SnF4(001), reaction Sn(NH3)2* + 4 F* → Sn vacancy + SnF4(NH3)2(g) at a top Sn atom (originally bonded to 6 F), 1.65 nm² cell
functional: r²SCAN+rVV10
remark: not checked against measurements
energy cost of releasing the etch product from the surface into the gas phase: 4.50 eV

ZrF4 (β polymorph), (-111) surface, reaction ZrH4* → Zr vacancy + ZrH4(g) at a top Zr atom (originally bonded to 6 F), 1.80 nm^2 surface supercell
functional: rev-vdW-DF2//r²SCAN+rVV10
remark: not checked against measurements
energy cost of releasing the etch product from the surface into the gas phase: 4.08 eV

alpha-AlF3(11-20), reaction Al(TMEDA)* + 3 F* → Al vacancy + AlF3(TMEDA)(g) (TMEDA = tetramethylethylenediamine) at a top Al atom (originally bonded to 5 F), 1.39 nm^2 surface supercell
functional: ωB97M-V//r²SCAN+rVV10
remark: not checked against measurements
energy cost of releasing the etch product from the surface into the gas phase: 4.96 eV

fluorinated (-111) surface of monoclinic HfO2 with 18.3 F atoms per nm², reaction Hf(SCH3)2* + 2 F* → Hf vacancy + HfF2(SCH3)2(g) at a top Hf atom (originally bonded to 6 F; already out on the surface, 6.3 Å from its lattice site), for a reconstructed variant of the surface, lateral cell area 1.31 nm²
functional: rev-vdW-DF2//r²SCAN+rVV10
remark: not checked against measurements; includes a rearrangement of the surface; the surface has many rebuilt forms, and lower ones may exist; the surface is metastable, as it has a lower form
energy cost of releasing the etch product from the surface into the gas phase: 2.90 eV

ZnF2 (110) with one ZnF2 unit added, reaction Zn(PMe3)2* + 2 F* → ZnF2(PMe3)2(g) at the added Zn atom (originally bonded to 5 F), 1.65 nm^2 surface supercell
functional: HSE06-D3(BJ)//r²SCAN+rVV10
remark: not checked against measurements; a state may be metastable
energy cost of releasing the etch product from the surface into the gas phase: 3.41 eV

β-ZrF4(100) decorated with a single ZrF4 unit, reaction Zr(CH3COO)* + 3 F* → ZrF3(CH3COO)(g) at the added Zr atom (originally bonded to 6 F), 1.54 nm^2 surface supercell
functional: HSE06-D3(BJ)//r²SCAN+rVV10
remark: not checked against measurements
energy cost of releasing the etch product from the surface into the gas phase: 2.35 eV

LaCl3(10-10) surface, reaction La(PEt3)* + 3 Cl* → La vacancy + LaCl3(PEt3)(g) at a top La atom (originally bonded to 8 Cl), 1.96 nm^2 surface supercell
functional: rev-vdW-DF2//r²SCAN+rVV10
remark: not checked against measurements
energy cost of releasing the etch product from the surface into the gas phase: 4.47 eV

fluorinated α-Al2O3(0001), with 10.2 F per nm², reaction Al(CH3CN)2* + 3 F* → Al vacancy + AlF3(CH3CN)2(g) at a top Al atom (originally bonded to 3 F and 3 O), in a rebuilt form of the surface, 1.37 nm² cell
functional: ωB97M-V//r²SCAN+rVV10
remark: not checked against measurements; a state may be metastable; the surface has many rebuilt forms, and lower ones may exist
energy cost of releasing the etch product from the surface into the gas phase: 5.80 eV

MnCl2(10-14) surface, reaction Mn(NMe3)2* + 2 Cl* → Mn vacancy + MnCl2(NMe3)2(g) at a top Mn atom (originally bonded to 5 Cl), 1.58 nm^2 surface supercell
functional: HSE06-D3(BJ)//r²SCAN+rVV10
remark: not checked against measurements; a state may be metastable
energy cost of releasing the etch product from the surface into the gas phase: 2.21 eV